RPBE ΔSCF on r²SCAN+rVV10 geometries run on 0.25 ML O(hcp)/Ru(0001)-(2×2), surface Ru atom (bonded to H and 9 Ru, and to Al of the adsorbate; 1.2 Å below the adsorbate-free surface's top heavy atom) beside reacted AlHMe2 (split into CH4Al (on O and Ru) and CH3 (on Ru)), coverage 0.99 per nm² (remark: its lab check passed, but had no case like this; other products may be lower) finished: EB(Ru 3d5/2) (EF = 0, calibrated to one experimental line) = 279.74 eV, Ru 3d5/2 BE shift from the substrate signal = -0.26 eV